{"compound": "CrBaS₂(101) surface", "space_group": "P4/nmm", "system": "outermost layer Ba, subsurface S", "method": "r2SCAN meta-GGA", "surface energy σ [J m-2]": 0.72}
{"compound": "In₃AgAs₂S₂(114) surface", "space_group": "P4̄m2", "system": "outermost layer In3AgAs2S2, subsurface In3AgAs2S2", "method": "r2SCAN+rVV10", "surface energy σ [J m-2]": 0.60}
{"compound": "vanadium(III) sulfide(010) surface", "space_group": "P1̄", "system": "outermost layer a half layer of VS₂, subsurface a half layer of VS₂ and V₂S₂", "method": "r2SCAN meta-GGA", "surface energy σ [J m-2]": 0.76}
{"compound": "Ir₃Ge₇(100) surface", "space_group": "Im3̄m", "system": "outermost layer Ir (out of IrGe₄), subsurface a half layer of Ge, 4 Ge (out of IrGe₄) and Ir₄Ge₄", "method": "r2SCAN meta-GGA", "surface energy σ [J m-2]": 1.34}